DFT results

* KSmSe2 (space group R-3m, rhombohedral), (10-14) facet: r²SCAN+rVV10 surface energy 0.49 J m-2